1. LiVSiO4 [Cmcm], (112) surface: r2SCAN+U ΔE_H* (anion site) -0.22 eV
2. orthorhombic BaBiO(BO3) [Pnma], (201) facet: r2SCAN+rVV10 surface energy σ 0.59 J m⁻²
3. Cu2C3S3 [P-1]: r2SCAN net magnetization 0.00 μB/atom
4. FeCo6 [C2/m]: r2SCAN average volume per atom 11.1 Å³ per atom
5. cubic LuRh7 [Fm-3m]: r2SCAN bulk modulus 234 GPa
6. trigonal CaMg7In8Se16S4 [P3m1]: HSE06+D3 computed band gap 1.68 eV
7. monoclinic LuAM: HSE06 computed band gap 5.74 eV
8. monoclinic In8TiSi7O28 [Cm], (111) facet: r2SCAN surface energy σ 1.04 J m⁻²
9. monoclinic Lu(SeO3)F [P2_1/m]: HSE06 net magnetization 0.00 μB/atom
10. orthorhombic TiPtSi [Pnma]: r2SCAN formation enthalpy -1.07 eV per atom
11. orthorhombic CdSiN2 [Pna2_1]: QSGW minimum vertical gap Eg,dir in qsGW 4.36 eV
12. cubic Rb2NaInCl6 [Fm-3m]: HSE06 computed smallest direct band-gap energy Eg,dir 4.64 eV
13. monoclinic hafnium molybdate [C2/c], (001) facet: r2SCAN surface energy σ 0.59 J m⁻²
14. Ni20Al3B6 [Fm-3m]: r2SCAN net magnetization 0.00 μB/atom
15. monoclinic LaAsOS2 [P2_1/c]: an optimally tuned hybrid (PBE-based, with a spin-orbit correction) computed Eg^dir − Eg (optimally tuned hybrid) 0.09 eV
16. hexagonal CrMo7S16 [P-6m2]: r2SCAN+rVV10 density 4.78 g/cm³, energy above the lowest-energy combination of other phases 35 meV atom⁻¹, cohesive energy (E_coh) 4.90 eV per atom
17. rhombohedral ordered HgSe0.8S0.2 [R3m]: r2SCAN+rVV10 bulk modulus 55 GPa
18. wolframite-type nickel(II) molybdate: HSE06 average volume per atom 10.6 Å³ per atom
19. rhombohedral tristrontium aluminate (Sr3Al2O6) [R32]: r2SCAN computed band gap 4.11 eV; vs measured: Sr3Al2O6 (Pa-3): band gap = 6.3 eV
20. HoTaO4 [P2/c]: derived from a search for surface states (r2SCAN) (remark: 4f levels left out) semi-local surface gap normalised to the bulk value, Eg,surf/Eg,bulk 100 %
21. orthorhombic Ag2SnTe3 [Imm2], neutral V_Sn center: r2SCAN+rVV10 change in net spin moment caused by a single vacancy 0.00 μB
22. CeCu4Ga [Cmmm], (131) surface: r2SCAN surface energy σ 1.32 J m⁻²
23. monoclinic Co4Rh [P2_1/m]: r2SCAN computed band gap 0.00 eV
24. cubic Eu2CuH6 [Fm-3m]: r2SCAN bulk modulus 62 GPa
25. TaRh2Pd [I4/mmm]: r2SCAN density 13.85 g/cm³, energy above the lowest-energy combination of other phases 117 meV atom⁻¹, cohesive energy (E_coh) 6.18 eV per atom, electronic density of states at the Fermi level N(EF) 0.82 per eV per atom
26. HgCd2O3 [R-3m]: DD-RSH-CAM with spin-orbit coupling computed bandgap difference (lowest direct − fundamental, DD-RSH-CAM) 0.14 eV
27. cubic Laves phase CuBe2, (111) facet: r2SCAN OH adsorption energy (r2SCAN) -2.21 eV, OOH adsorption energy (r2SCAN) 2.94 eV, ΔEad(OH) − ΔEad(OOH) from DFT with r²SCAN -5.149 eV
28. triclinic Sr4BiTaV6O22 [P1]: r2SCAN bulk modulus 77 GPa
29. trigonal Ca2Bi2Se5 [P-3m1], (0001) facet: the study of adsorption in HSE06+D4 (starting from r2SCAN+rVV10's structures) energy of adsorption of CO from the D4-corrected HSE06 hybrid functional -0.10 eV
30. orthorhombic Ru5Si3 [Pbam]: r2SCAN density 9.52 g/cm³, energy above the lowest-energy combination of other phases 39 meV atom⁻¹, cohesive energy (E_coh) 6.13 eV per atom, electronic density of states at the Fermi level N(EF) 0.66 per eV per atom
31. Al2S3 [R-3c]: r2SCAN computed smallest direct band-gap energy Eg,dir 3.20 eV; vs measured: Al2S3 (α, P61): band gap = 4.1 eV (300 K)
32. orthorhombic TaPd6Cu5 [Cmmm]: r2SCAN net magnetization 0.00 μB/atom